With rVV10, we obtain for a sheet of CrTe2I (space group C2/m) (1 layer) an electron affinity (EA) of 4.51 eV.

With GGA-PBEsol, we obtain for the (101) surface plane of YGeS (space group P4/nmm, no. 129) (6.9 Å film) an electron affinity (EA) of 4.36 eV.

Calculations on a freestanding sheet of Sc$_2$CF$_2$ (space group P$\bar{3}$m1, no. 164) (4 layers) with vdW-DF3-opt1 yield an electron affinity (EA) of 4.17 eV.

Calculations on the (100) surface plane of LaSeCl (space group Pnma, no. 62) (11.3 Å film) with TASK yield an electron affinity (EA) of 3.65 eV.

Calculations on a freestanding sheet of SnAt$_2$ (space group P6$_3$mc, no. 186) (1 layer) with HSE yield an electron affinity (EA) of 3.70 eV.

Calculations on a freestanding sheet of Ge$_2$SeTe (under +0.75% of biaxial strain in its plane) with HSE yield an electron affinity (EA) of 3.45 eV.

Calculations on the (100) surface of SnSi3 (space group Pmmn) (8.1 Å film, hydrogen-capped) with HSE yield an electron affinity (EA) of 3.22 eV.

With r²SCAN+D3(BJ), we obtain for a freestanding sheet of SnGeSSe$_3$ (space group P2$_1$/m, no. 11) (1 layer) an electron affinity (EA) of 5.56 eV.

Calculations on a thin film exposing the (100) face of barium zirconium nitride (BaZrN$_2$) (about 10 Å thick) with sX-LDA yield an electron affinity (EA) of 1.52 eV.

Calculations on the (001) surface plane of thallium triiodide (TlI$_3$) (space group Pnma, no. 62) (9.6 Å film) with HSE yield an electron affinity (EA) of 4.05 eV.

With HSE, we obtain for the (100) surface of AgCd2GaS4 (space group I-42m) (5.7 Å film) an electron affinity (EA) of 4.31 eV.

Calculations on the (001) surface plane of sodium chloride (NaCl) (8.4 Å film) with PBEsol+D3(BJ) yield an electron affinity (EA) of 1.56 eV. Experimentally, NaCl (Fm-3m) has an electron affinity of 0.5 eV (single crystal, from Ag vacuum threshold minus Ag contact barrier, internal photoemission threshold).

With r²SCAN, we obtain for the (11$\bar{2}$0) surface plane of CdAl$_4$Sb$_4$S (space group R3m, no. 160) (4.3 Å film) an electron affinity (EA) of 3.56 eV.

Calculations on the point defect Se$_{\mathrm{Br}}$ (next to 2 Lu) in a sheet of LuScS$_2$Br$_2$ (1 in 12) with HSE (remark: doubtful) yield an electron affinity (EA) of 5.71 eV.

Calculations on the (11$\bar{2}$0) surface plane of barium thallium arsenide (BaTlAs) (space group P3m1, no. 156) (11.5 Å film) with HISS+SOC yield an electron affinity (EA) of 2.79 eV.

With SCAN, we obtain for the (0001) surface plane of hexagonal YH$_3$O$_3$ (8.7 Å film) an electron affinity (EA) of 1.18 eV.

Calculations on a freestanding sheet of LaOAt (space group P4/nmm, no. 129) (1 layer) with r²SCAN+D3(BJ) yield an electron affinity (EA) of 2.70 eV.

Calculations on the (11-20) surface of LuScO3 (space group P63/mmc) (5.3 Å film) with r²SCAN yield an electron affinity (EA) of 1.72 eV.

Calculations on the (11-20) surface of NiAs-type BaO (space group P63/mmc) (7.5 Å film) with HSEsol yield an electron affinity (EA) of 0.53 eV. In the lab, BaO (Fm-3m) shows an electron affinity of 1 eV.

With vdW-DF2, we obtain for the (100) surface plane of In$_4$GaP$_4$As (space group I$\bar{4}$m2, no. 119) (8.2 Å film) an electron affinity (EA) of 4.42 eV.

With r²SCAN+rVV10, we obtain for the (10$\bar{1}$0) surface plane of calcium lead bromide (Ca$_2$PbBr$_6$) (space group P$\bar{3}$1m, no. 162) (18.9 Å film) an electron affinity (EA) of 2.44 eV.

Calculations on the (110) surface plane of Ge$_5$Si (space group C2/m, no. 12) (7.6 Å film, hydrogen-capped) with GGA-PBEsol yield an electron affinity (EA) of 3.10 eV.

Calculations on the (110) surface plane of SrAsH (space group P2$_1$/m, no. 11) (6.3 Å film) with r²SCAN+D3(BJ)+SOC yield an electron affinity (EA) of 2.26 eV.

Calculations on a freestanding sheet of magnesium vanadium iodide (MgVI$_4$) with HSEsol yield an electron affinity (EA) of 2.96 eV.